DFT results

* initially bare amorphous InGaZnO4, after replacing 6.0 O per nm² by 2 Br each, 1.16 nm² cell: r²SCAN+rVV10 (remark: a rebuilt layer, which a real surface needn't reach; from a provisional projection; one patch of a glass that a learned potential made) mean ICOHP in the starting surface of the zinc–oxygen back bonds that remain intact, surface Zn subsequently bonded to 1 added Br -2.07 eV, average Zn-O back-bond ICOHP after surface modification (unbroken bonds, surface Zn with 1 added Br) -1.68 eV
* initially clean m-HfO₂(001) after O → 2 Cl exchange at 2.8 O/nm² (rearranged structure), periodic surface cell, 1.05 nm² in area: r²SCAN+rVV10 (remark: a rebuilt layer, which a real surface needn't reach; from a provisional projection) mean ICOHP in the starting surface of the hafnium–oxygen back bonds that remain intact, surface Hf subsequently bonded to 2 added Cl -4.94 eV, average Hf-O back-bond ICOHP after surface modification (unbroken bonds, surface Hf with 2 added Cl) -5.05 eV